Simulation summary

When the reaction HCHO* → HCO* + H* on Al/Ni-terminated NiAl(110) is calculated with RPBE//rev-vdW-DF2 (remark: not checked against measurements), the reaction energy for separately adsorbed reactants and products is 0.14 eV.